{"formula": "InGaZnO4 (amorphous)", "case": "O atom (neighbours Ga at 1.80 Å (which has 4 O), Zn at 1.86 Å (4 O), Zn at 1.94 Å (4 O); 2.52 Å from the defect) at an O vacancy (charge +2; the missing O was bonded to 1 In, 1 Ga and 1 Zn; nearest metals In at 1.7 Å, Zn at 2.1 Å, Zn at 3.0 Å, Ga at 3.1 Å and Ga at 3.4 Å), broadened by 1 eV, energy scale aligned to the experimental peak of ZnO", "xc": "r2SCAN with half a core hole", "remark": "not checked against measurements; a learned potential made the glass; includes a lasting rearrangement of the glass", "O K-edge XANES peak height (absolute cross section, peak 1 of 2) [Mb]": 1.51, "O K-edge absorption cross section at the 2nd of 2 peaks [Mb]": 0.63}